Simulation summary

crystal	case	method	remark	result
4H-SiC(0001) surface with each topmost Si atom capped by one H atom	F atom (bonded to Si of the surface; accepting an H bond from F) of reacted XeF2 (split into Xe (with no bond to the surface), HF (with H from the slab, with no bond to the surface) and F (on Si)), surface concentration Γ = 1.02 nm⁻²	r2SCAN ΔSCF on r2SCAN+rVV10 geometries	not checked against measurements; other products may be lower	F 1s BE shift (reference: F attached to Xe in XeF2 vapor) 0.02 eV; F 1s CLS in the initial-state approximation, relative to F bonded to Xe in isolated XeF2 molecules 0.87 eV; final-state relaxation contribution to the F 1s chemical shift from fluorine bonded to xenon in the free XeF2 molecule -0.85 eV
amorphous Al2O3 with a surface OH density of 7.2 nm⁻²	F atom (in a molecule with no bond to the surface; bonded to H; accepting 2 H bonds from O, donating an H bond to O) of intact adsorbed HF, surface concentration Γ = 0.90 nm⁻²	HSE06 ΔSCF on r2SCAN+rVV10 geometries	not checked against measurements; one small patch, and a learned potential made the glass; the surface is metastable, as it has a lower form; at best metastable, as a reacted form is lower	F 1s BE shift (reference: F attached to H in HF vapor) -4.00 eV